N on Si's site near the interface of pseudomorphic Si0.75Ge0.25 on Si(001) (Si0.75Ge0.25 side of interface 1, d = 7.9 Å, NN = 1 Ge + 3 Si) was studied in HSE06 (remark: one site in one model; this method missed its lab check), where its isotropic part of the 73Ge hyperfine tensor at the atom with the largest spin, charge state 0 equals -123.6 MHz. Within PBE0-D3(BJ) on a saddle from the learned potential OrbMol-v2, the gas-phase insertion TiI4 + SiHCl → Ti(SiHClI)I3 (remark: not checked against measurements; DFT didn't confirm this saddle) is found to have a TS electronic energy relative to the isolated reactants (singlet surface, step 2 of 2) of -149.6 kJ mol⁻¹. Ru grain-boundary diffusion in the Σ = 11 (113)[1-10] symmetric tilt GB of FCC Rh was studied in PBEsol (remark: the same calculation in r2SCAN missed its lab check; not relaxed in its magnetic state), where its E_a along [33-2], with any defect formation energy included equals 3.89 eV, its minimum activation energy over directions, referenced to bulk diffusion equals -1.60 eV and its activation enthalpy of s·δ·D_gb relative to volume diffusion, lowest-energy direction equals -1.61 eV. Within HSE06 ΔSCF on r2SCAN+rVV10 geometries, a surface Hf atom (bonded to 3 O and 4 F, and to O of the adsorbate; 2.1 Å below the adsorbate-free surface's top heavy atom) beside intact adsorbed CF3COOH on fluorinated m-HfO2(-111) at a coverage of 18.3 F atoms nm⁻² (coverage 0.76 × 10¹⁴ cm⁻²) (remark: its lab check passed, but had no case like this; the surface is metastable, as it has a lower form; a bond of the surface opens; less sure for a transition metal in a compound) is found to have a ΔE_B(Hf 4f7/2) relative to the substrate line of 1.13 eV. Within rev-vdW-DF2, an ordered monolayer of the phosphonic acid C12H27O3P (R-PO(OH)2 → RPO3H* + ½ H2, R = dodecyl) on bare (110) surface of NiAl (3.46 × 10¹⁴ molecules/cm², 2 per cell) (remark: not checked against measurements) is found to have a per-molecule reaction energy ΔE_r (from the uncoated surface and gaseous reactant, ΔE_r < 0 favorable) of -3.18 eV, an energy change per unit area on reaction of the gas with the uncoated surface (negative if energy is released) of -11.0 eV/nm² and a substrate work function before coating of 4.92 eV. A C atom (in C10H24N3W; bonded to 3 H and C; one of 6 alike) of reacted W(NtBu)2(NMe2)2 (split into C10H24N3W (on Al and N) and C2H6N (on Al)) on clean (10-10) surface of AlN (coverage 0.59 × 10¹⁴ cm⁻²) was studied in PBEsol ΔSCF on r2SCAN+rVV10 geometries (remark: its lab check passed, but had no case like this; other products may be lower), where its C 1s BE (vs. E_vac of the adsorbate-free surface, one-point calibration to experiment) equals 290.03 eV. A Ga atom (bonded to 3 N at 1.87 to 1.88 Å; 0.0 Å from the defect's centre; 1.2 Å into the GaN from the interface at the Ga face (0001) of GaN) at a Ga dangling bond (backed by three N) (charge +1; 1.2 Å into the GaN from the interface at the Ga face (0001) of GaN) in a stack of HfO2/GaN(0001) stack was studied in PBEsol ΔSCF on HSE06 geometries (remark: atoms' shifts narrowly missed their lab check; one small model of the interface), where its Ga 2p core-level shift relative to the mean binding energy inside defect-free GaN equals 1.23 eV, its Ga 2p initial-state shift with respect to the average binding energy in the interior of the GaN without the defect equals 1.25 eV and its screening contribution to the Ga 2p core-level shift, referenced to the average inside the GaN without the defect equals -0.02 eV. The band of the C-C stretch of CH bonded to two C and Ru (mixed with the bend of CH bonded to two C and Ru; the higher in wavenumber of 2 such; 2 modes per cell) at the reacting site after the step O-H* + RuCp2 → O-Ru(C5H5)* + CpH on α-cristobalite SiO2(101) slab bearing 4.9 single silanols (≡Si-OH) per square nanometer of surface (simulation cell of 1.6 nm²) was studied in r2SCAN+rVV10 (remark: such values missed their lab check in r2SCAN+rVV10; the product may have lower forms), where its intensity-weighted ⟨ν̃_harm⟩ equals 1370 cm⁻¹ and its harmonic frequency with H replaced by D equals 1343 cm⁻¹.